Calculated properties

reduced-density amorphous InGaZnO4 (ρ = 5.53 g cm⁻³), Zn atom (bonded to 4 O; 3.42 Å from the defect) at an O vacancy (charge 0; the missing O was bonded to 2 In and 1 Zn; nearest metals In at 1.6 Å, In at 1.9 Å, Zn at 3.4 Å, Zn at 3.4 Å and Zn at 3.5 Å) / DFT (r2SCAN) (remark: not checked against measurements; a learned potential made the glass; with the core hole its sign may differ) / initial-state Zn 1s core-level binding energy shift relative to the Zn average in the defect-free film: 0.33 eV / initial-state Zn 1s core-level binding energy shift relative to the same atom in the defect-free structure: 0.65 eV